When Mg2AsBr (R3m) is calculated with LDA, the formation energy is -0.81 eV per atom.
We ran r²SCAN on Ru5GeSi2 (P2/m) (remark: doubtful: it includes the strain energy of another functional's geometry) and found that its formation energy is -0.34 eV per atom.